Calculated properties

tetragonal Co3Pt2Mn [#123] / PBEsol (remark: doubtful) / density of states within about 0.2 eV of the Fermi energy: 1.149 states/eV per atom